{"compound": "HfZrO4", "space_group": "Pc", "system": "H_{i}–Mg_{Hf}, polar orthorhombic phase, Hf and Zr in alternate (001) planes, charge 0, spin 1/2, about C1 symmetry, nucleus: H with 1 O at 0.98 Å, 1 Mg at 2.14 Å and 1 Zr at 2.54 Å, part of the defect, 2.98 Å from the atom with the most spin", "method": "HSE06", "remark": "this charge is never the stable one", "isotropic component of the ¹H hyperfine tensor [MHz]": -0.25, "¹H dipolar hyperfine coupling T (A∥ = a_iso + 2T) [MHz]": 2.35, "Voronoi atomic spin population ρ [electrons]": 0.000}
{"compound": "hexagonal La2O3", "space_group": "P-3m1", "system": "H_{i}–Zr_{La}, charge +1, spin 1/2, about C1 symmetry, nucleus: H with 1 O at 1.02 Å, 1 Zr at 2.42 Å and 3 La at 2.69 to 2.91 Å, part of the defect and with the most spin", "method": "HSE06", "remark": "this charge is never the stable one", "isotropic component of the ¹H hyperfine tensor [MHz]": 7.50, "¹H dipolar hyperfine coupling T (A∥ = a_iso + 2T) [MHz]": 28.2, "Voronoi atomic spin population ρ [electrons]": 0.342, "site-projected net spin of s character (PAW sphere) [electrons]": 0.004, "site-projected net spin of p character (PAW sphere) [electrons]": 0.020}